| crystal | system | method | remark | E_final − [E(isolated neutral passivated site) + E(H2O, gas)] [eV] |
|---|---|---|---|---|
| a Si dangling bond (backed by three O) near the interface of SiO2 on Si0.5Ge0.5(001) strained to Si | 3.6 Å into the amorphous SiO2 from interface 2, total charge 0, reaction: Si-H + H2O → Si-OH + H2 | r²SCAN | one path at one site in one model; an end point may not be fully relaxed; the products have a lower arrangement; not checked against measurements | -0.78 |